We ran r²SCAN on HSE06 geometries on the point defect B_{Mg} in rock salt magnesium oxide (charge 0, spin 1/2, about C3v symmetry, nucleus: Mg with 6 O at 2.03 to 2.12 Å and 1 B at 2.53 Å, 2.53 Å from the atom with the most spin, mean of 3 alike) and found that its e²qQ/h for ²⁵Mg is -1.57 MHz and its atomic spin population (Voronoi partitioning) is 0.006 electrons.